Pd8Zn2Sb (C2/m), (110) surface, 7.7 Å film | optPBE-vdW | calculated band gap: 0.00 eV
CaGe3, slab cut parallel to the (101) plane, about 13 Å thick | HSE12s | calculated band gap: 0.00 eV
trigonal BaMg2P2O8 (P-3), (10-11) facet, 12.0 Å film | BEEF-vdW | calculated band gap: 4.19 eV
Ag2Cu7 (C2/m), (100) surface, 10.4 Å film | hybrid DFT (HSE06) | calculated band gap: 0.00 eV
Fe3Ir8, slab cut parallel to the (100) plane, about 8 Å thick ({510} on the underlying cubic axes) | hybrid DFT (HSE06) | calculated band gap: 0.00 eV
MnP-type vanadium monosulfide, (010) facet, 4.7 Å film | DFT (r2SCAN) | calculated band gap: 0.00 eV
monoclinic Mg2Sn2GeO8 (C2/m), (100) facet, 10.0 Å film | HISS | calculated band gap: 5.40 eV
orthorhombic NaCa3Bi2H (Immm), (100) facet, 6.9 Å film | HISS+SOC | calculated band gap: 0.00 eV
monoclinic titanium triselenide (P21/m) | HSE06+D3(BJ) | calculated band gap: 0.54 eV
orthorhombic TlCO2H (Pnna) | HISS+SOC | calculated band gap: 4.88 eV
orthorhombic K4IBrCl2F4 (Amm2) | HSE12s | calculated band gap: 3.49 eV
Mg5In (Amm2), (100) surface, 9.7 Å film | DFT (LDA) | calculated band gap: 0.00 eV
tetragonal DyAgAu4 (I-4m2) | hybrid DFT (HSE06) | calculated band gap: 0.00 eV
Co3Rh5Zn4B4 (P1) | hybrid DFT (HSE06) | calculated band gap: 0.00 eV
monoclinic Bi2YInO6 (Pc) | rSCAN | calculated band gap: 3.43 eV
monoclinic Hf2Mo3Si4 (P21/c), (010) facet, 13.4 Å film | HSEsol | calculated band gap: 0.00 eV
orthorhombic Cd4ZnS4Se (Imm2), (010) facet, 6.1 Å film | DFT (PBEsol) | calculated band gap: 1.53 eV
tetragonal BaAu2GaAl (I-4m2) | hybrid DFT (HSE06) | calculated band gap: 0.00 eV
NaCN4H3O (Pmma) | GW (G0W0 from r²SCAN) | calculated band gap: 8.33 eV
monoclinic YAgSnTe3 (P21/m) | HISS+SOC | calculated band gap: 1.27 eV
rhombohedral Pd5Ni (R32), (10-10) facet, 6.7 Å film | hybrid DFT (HSE06) | calculated band gap: 0.00 eV
rhombohedral Cu3HgCo4S8 (R-3m) | PBEsol+DMFT | calculated band gap: 0.00 eV
FeRh2Ge, slab cut parallel to the (100) plane, about 8 Å thick (on the ordered crystal's own axes), with Co for the outermost Fe | hybrid DFT (HSE06) | calculated band gap: 0.00 eV
Y16Sc3Al5O36 (P1) | DFT (LDA) | calculated band gap: 3.91 eV
monoclinic Zn2SiF8 (C2/m) | hybrid DFT (HSE06) | calculated band gap: 7.02 eV
orthorhombic BaSrCdAs2 (Cmc21), (100) facet, 6.7 Å film | DFT (PBEsol) | calculated band gap: 0.39 eV
hexagonal Ca2Zn2SiGe (P-6m2) | hybrid DFT (HSE06) | calculated band gap: 0.00 eV
monoclinic K2CdGeSe2S2 (C2) | B3LYP | calculated band gap: 3.65 eV
orthorhombic Ag2ZnGeS4 (Pmn21), (110) facet, 10.2 Å film | hybrid DFT (HSE06) | calculated band gap: 2.57 eV [experiment: bulk Ag2ZnGeS4 (tetragonal, I-42m): band gap 2.5 eV]
hexagonal RuCo2Ni (P-6m2) | DFT (r2SCAN) | calculated band gap: 0.00 eV
orthorhombic Ti4GeN2O (Amm2) | hybrid DFT (HSE06) | calculated band gap: 0.00 eV
monoclinic Ti4W (P21/m), (010) facet, 9.1 Å film | optPBE-vdW | calculated band gap: 0.00 eV